DFT results

Q: What does MGGAC give for a neutral Si vacancy (V$_\text{Si}$) (site 1 of 3) in ordered Ge$_{1.5}$Si$_{1.5}$N$_4$ in Cc (simulation box of 28 atoms)?
A: The net spin magnetisation per cell is 3.998 Bohr magnetons and the maximum site-projected spin moment is 0.719 Bohr magnetons.

Measurements on undoped ZnO (P63mc) find a band gap of 3.2 eV (300 K).
Task: estimate the r²SCAN result for Ag incorporated on the Zn sublattice (Ag$_\text{Zn}$) (site 6 of 6) in zinc monoxide (ZnO) in P3m1 (x_Ag = 5.56%) (remark: doubtful: the moment doesn't fit the electron count, so bands are partly filled on this k-mesh).
Answer: computed widest gap in the density of states around E$_F$ 0.717 eV and computed energy gap between occupied and unoccupied states 0.000 eV

Task: estimate the HISS result for a neutral Co-on-Au antisite defect (Co$_\text{Au}$) (next to 7 Al) in CoAu$_3$Al$_6$ in P3m1 (simulation box of 40 atoms).
Answer: density of states within about 0.4 eV of the Fermi energy 0.163 states/eV per atom

Q: What does r2SCAN+D3(BJ) give for the (100) Nb$_8$V$_2$Mo surface in C2/m (15.1 Å thin film)?
A: The WF is 4.0 eV.